With HSE06 hybrid DFT, we obtain for a phosphorus–oxygen defect pair (PSi–ON) in β-Si3N4 (charge -1, spin 1/2, on the N site with 3 Si at a mean 1.73 Å, about C1 symmetry, nucleus: N with 3 Si at 1.72 to 1.74 Å, 3.03 Å from the atom with the most spin) (remark: this charge is never the stable one) a principal component of A(¹⁴N) with the smallest absolute value of 2.93 MHz, an intermediate-magnitude principal value of the ¹⁴N hyperfine tensor of 3.01 MHz, an A(¹⁴N) principal value (largest in magnitude) of 8.29 MHz and a core contribution to A_iso(¹⁴N) of -1.58 MHz.

With HSE06 hybrid DFT, we obtain for Cl on N's site in wurtzite AlN (space group P63mc) (charge +1, spin 1/2, about Cs symmetry, nucleus: N with 4 Al at 1.85 to 1.93 Å, 1.85 Å from the atom with the most spin, mean of 2 alike) a principal component of A(¹⁴N) with the smallest absolute value of 30.4 MHz, an intermediate-magnitude principal value of the ¹⁴N hyperfine tensor of 30.7 MHz, an A(¹⁴N) principal value (largest in magnitude) of 37.6 MHz and a core contribution to A_iso(¹⁴N) of -1.62 MHz.

With HSE06 hybrid DFT, we obtain for a nitrogen-on-gallium antisite (NGa) in hexagonal GaN (charge +1, spin 1/2, about C3v symmetry, nucleus: N with 1 N at 1.45 Å and 3 Ga at 2.04 to 2.14 Å, 1.45 Å from the atom with the most spin, mean of 3 alike) a principal component of A(¹⁴N) with the smallest absolute value of -1.18 MHz, an intermediate-magnitude principal value of the ¹⁴N hyperfine tensor of -1.86 MHz, an A(¹⁴N) principal value (largest in magnitude) of 8.34 MHz and a core contribution to A_iso(¹⁴N) of -2.04 MHz.

With HSE06 hybrid DFT, we obtain for a vacancy of N next to a vacancy of Si in Si2N2O (space group Cmc21) (charge +1, spin 1, about C1 symmetry, nucleus: N with 1 N at 1.40 Å and 2 Si at 1.82 to 1.95 Å, 5.05 Å from the atom with the most spin) a principal component of A(¹⁴N) with the smallest absolute value of -1.36 MHz, an intermediate-magnitude principal value of the ¹⁴N hyperfine tensor of -1.68 MHz, an A(¹⁴N) principal value (largest in magnitude) of 35.8 MHz and a core contribution to A_iso(¹⁴N) of -12.3 MHz.

Calculations on a nitrogen–germanium defect pair (N_i–Ge_Si) in diamond cubic Si (space group Fd-3m) (charge 0, spin 1/2, about Cs symmetry, nucleus: N with 3 Si at 1.73 to 1.77 Å, part of the defect, 1.73 Å from the atom with the most spin) with HSE06 hybrid DFT (remark: rough, as it's sensitive to the k-mesh) yield a principal component of A(¹⁴N) with the smallest absolute value of 4.21 MHz, an intermediate-magnitude principal value of the ¹⁴N hyperfine tensor of 4.42 MHz, an A(¹⁴N) principal value (largest in magnitude) of 7.55 MHz and a core contribution to A_iso(¹⁴N) of -0.66 MHz.